hybrid DFT (HSE06) run on L12 PdCu3 (space group Pm-3m) finished: formation enthalpy = -0.16 eV atom⁻¹
DFT (PBEsol) run on rhombohedral MnHfBr6 (space group R-3) finished: volume per atom = 27.6 Å³ per atom
SevenNet-l3i5 (machine-learned potential) run on tetragonal AgCu2SbTe4 (space group I-42m) (remark: without LO-TO splitting) finished: highest optical phonon frequency at Γ = 165 cm^-1
DFT (PBEsol) run on BaCuP (space group I41md) finished: lowest zone-centre optic mode frequency (negative when imaginary) = 77.12 cm^-1, mean phonon thermal conductivity κ_ph at a temperature of 300 K = 2.071 W m-1 K-1, phonon thermal conductivity perpendicular to the c-axis at 300 K = 2.047 W m-1 K-1, c-axis component of the lattice thermal conductivity tensor at 300 K = 2.120 W m-1 K-1, average lattice thermal conductivity of the isotopically pure crystal at 300 K = 2.080 W m-1 K-1